Task: estimate the r2SCAN+rVV10 result for aniline adsorbed on α-cristobalite SiO2(101) with 4.9 Si-H per nm² (1.63 nm² cell) (remark: not checked against measurements).
Answer: adsorption energy for molecular (undissociated) adsorption, negative if favorable -0.46 eV